First-principles data

formula & symmetry & case & method & remark & result \\
\hline
θ-aluminum oxide & - & Al vacancy (V_Al), 4-fold O-coordinated Al site, mean distance 1.77 Å, total magnetic moment 3 μB for q = +2 and 2 μB for q = +1 & DD-r2SCAN & the same atoms are lower as another defect; the spin is unsure; such values missed their lab check & full width at half maximum of the emission band at 0 K for electron capture at charge +2 0.85 eV \\
silicon & - & defect pair of a S substitutional and a Te substitutional (S_Si–Te_Si), spin magnetic moments of 1 and 0 μB in charge states +1 and 0, respectively & DD-r2SCAN & depends on the cell's size; such values missed their lab check & full width at half maximum of the emission band at 0 K for electron capture at charge +1 0.03 eV; emission FWHM at 0 K for hole capture in charge state 0 0.04 eV \\
aluminum nitride & - & defect pair of Al-site Zn and the N vacancy (Zn_Al–V_N), spin magnetic moments of 0 and 1 μB in charge states +2 and +1, respectively & r2SCAN & such values missed their lab check & full width at half maximum of the emission band at 0 K for electron capture at charge +2 0.53 eV \\
monoclinic hafnia & - & defect pair of Hf-site Ca and the O vacancy (Ca_Hf–V_O), 3-coordinate O site, mean O–Hf bond length 2.08 Å, spin-only moments 0 μB (charge +2) and 1 μB (charge +1), charge +1 in a higher-lying local minimum & HISS & one charge is never the lowest (negative U); the host also self-traps holes; such values missed their lab check & emission FWHM at 0 K for hole capture in charge state +1 0.52 eV \\
4H-SiC & P63mc & Si on C's site next to interstitial O, on the quasi-cubic site of C, net spin 1 μB at charge +3 and 0 μB at charge +2 & r2SCAN & one charge is never the lowest (negative U); one charge would lose its carrier to a band; such values missed their lab check & full width at half maximum of the emission band at 0 K for electron capture at charge +3 0.40 eV \\
α-quartz silica & No. 154 & defect pair of Si-site As and O-site C (As_Si–C_O), spin magnetic moments of 0 and 1 μB in charge states +1 and 0, respectively & HISS & it has rearranged away from the named sites; the same atoms are lower as another defect; such values missed their lab check & full width at half maximum of the emission band at 0 K for electron capture at charge +1 0.68 eV; emission FWHM at 0 K for hole capture in charge state 0 0.68 eV \\
zinc selenide & - & Zn-site Pb (Pb_Zn), spin magnetic moments of 1 and 0 μB in charge states +1 and 0, respectively & HISS & such values missed their lab check & full width at half maximum of the emission band at 0 K for electron capture at charge +1 0.22 eV; emission FWHM at 0 K for hole capture in charge state 0 0.19 eV \\
β-Si3N4 & P63/m & C on Si's site next to Ti on Si's site, net spin 0 μB at charge 0 and 1 μB at charge -1, in a metastable form at charge 0 & r2SCAN & such values missed their lab check & full width at half maximum of the emission band at 0 K for electron capture at charge 0 0.47 eV; emission FWHM at 0 K for hole capture in charge state -1 0.54 eV \\
indium phosphide & - & P antisite on the In site (P_In), spin magnetic moments of 0 and 1 μB in charge states +2 and +1, respectively & r2SCAN & such values missed their lab check & emission FWHM at 0 K for hole capture in charge state +1 0.20 eV \\
zinc-blende Si0.5Ge0.5 & - & defect pair of Ge-site P and the Si vacancy (P_Ge–V_Si), chemically ordered alloy, total spin moment of 2 μ_B in the -1 charge state and 1 μ_B in the -2 charge state & HSE06 & the spin is unsure; such values missed their lab check & emission FWHM at 0 K for hole capture in charge state -2 0.11 eV \\
rutile germania & - & Ge-site Tc (Tc_Ge), spin magnetic moments of 2 and 3 μB in charge states +1 and 0, respectively & HSE06 & such values missed their lab check & full width at half maximum of the emission band at 0 K for electron capture at charge +1 0.63 eV \\
rutile SnO2 & P42/mnm & Cr on Sn's site, net spin 2 μB at charge 0 and 3 μB at charge -1 & HISS & such values missed their lab check & full width at half maximum of the emission band at 0 K for electron capture at charge 0 0.62 eV; emission FWHM at 0 K for hole capture in charge state -1 0.59 eV \\
monoclinic gallium(III) oxide & - & defect pair of Ga-site Mg and the Ga vacancy (Mg_Ga–V_Ga), 4-fold O-coordinated Ga site (mean distance 1.84 Å) and 6-fold O-coordinated Ga site (mean distance 2.00 Å), total magnetic moment 2 μB for q = -2 and 1 μB for q = -3, metastable configuration for q = -2 & HISS & the pair isn't bound at some charges; an unsure charge correction; its two charges lie on unlike sites; such values missed their lab check & full width at half maximum of the emission band at 0 K for electron capture at charge -2 0.65 eV \\
ordered Hf0.5Zr0.5O2 & No. 7 & Hf-site Fe (Fe_Hf), total magnetic moment 4 μB for q = +2 and 5 μB for q = +1, metastable configuration at q = +2 & HISS & the same atoms are lower as another defect; may be a broken-symmetry spin state; the spin is unsure; such values missed their lab check & full width at half maximum of the emission band at 0 K for electron capture at charge +2 0.55 eV \\
rutile titanium dioxide & - & Ti-site Ir (Ir_Ti), spin magnetic moments of 2 and 3 μB in charge states +3 and +2, respectively & DD-r2SCAN & the spin is unsure; depends on the cell's size; such values missed their lab check & full width at half maximum of the emission band at 0 K for electron capture at charge +3 0.48 eV \\
2H-molybdenum disulphide & - & H interstitial defect (H_i), spin magnetic moments of 1 and 0 μB in charge states 0 and -1, respectively & HISS & one charge would lose its carrier to a band; such values missed their lab check & emission FWHM at 0 K for hole capture in charge state -1 0.10 eV \\
cubic diamond (carbon) & - & defect pair of a Ge substitutional and a H interstitial defect (Ge_C–H_i), spin magnetic moments of 0 and 1 μB in charge states +1 and 0, respectively & DD-r2SCAN & it has rearranged away from the named sites; the pair isn't bound at some charges; such values missed their lab check & full width at half maximum of the emission band at 0 K for electron capture at charge +1 0.61 eV; emission FWHM at 0 K for hole capture in charge state 0 0.18 eV \\
C-type yttria & - & Y-site Al (Al_Y), 6-fold O-coordinated Y site, mean distance 2.28 Å, total magnetic moment 1 μB for q = +1 and 0 μB for q = 0 & HSE06 & such values missed their lab check & full width at half maximum of the emission band at 0 K for electron capture at charge +1 0.56 eV \\
zinc oxide & - & Zn-site Ni (Ni_Zn), spin magnetic moments of 3 and 2 μB in charge states +1 and 0, respectively & DD-r2SCAN & such values missed their lab check & full width at half maximum of the emission band at 0 K for electron capture at charge +1 0.57 eV \\
gallium nitride & - & defect pair of N-site P and the N vacancy (P_N–V_N), spin magnetic moments of 1 and 0 μB in charge states 0 and -1, respectively & HISS & such values missed their lab check & emission FWHM at 0 K for hole capture in charge state -1 0.41 eV \\
zinc-blende GaAs & F-43m & Si on As's site next to a vacancy of As, net spin 0 μB at charge 0 and 1 μB at charge -1 & DD-r2SCAN & one charge is never the lowest (negative U); such values missed their lab check & emission FWHM at 0 K for hole capture in charge state -1 0.13 eV \\
disilicon dinitride oxide & No. 36 & Si-site Sc (Sc_Si), spin magnetic moments of 1 and 0 μB in charge states 0 and -1, respectively & DD-r2SCAN & such values missed their lab check & full width at half maximum of the emission band at 0 K for electron capture at charge 0 0.66 eV \\
baddeleyite (zirconium dioxide) & - & Zr-site Ir (Ir_Zr), spin magnetic moments of 3 and 2 μB in charge states +2 and +1, respectively & HISS & the spin is unsure; such values missed their lab check & full width at half maximum of the emission band at 0 K for electron capture at charge +2 0.56 eV \\
hexagonal lanthana & - & La-site Ti (Ti_La), spin magnetic moments of 0 and 1 μB in charge states +1 and 0, respectively & r2SCAN & the host also self-traps holes; such values missed their lab check & emission FWHM at 0 K for hole capture in charge state 0 0.54 eV \\